Simulation summary

formula; case; functional; remark; electron Drude effective mass [m0]; bare plasma frequency ωp [eV]
H_O-doped Zn2SnO4 (P4122) at 3.12% site fraction, 1.5×10²¹ H/cm³; dopants neutral and periodically repeated, neighbours 3 Zn and 1 Sn, cell held at the undoped r2SCAN lattice, Wyckoff site symmetry 1, SOC off; LAK on r2SCAN geometries; the same calculation in HSE06 missed its lab check; 0.563; 1.94